Simulation summary

Calculations on α-PbO2-type magnesium hydride (starting space group Pbcn) with vdW-DF yield an energy relative to the rutile structure of 4.02 meV/atom.
With DFT-PBE, we obtain for cubic germanium oxide (GeO₂) (Fm3̄m) an energy relative to the rutile structure of 662.3 meV/atom.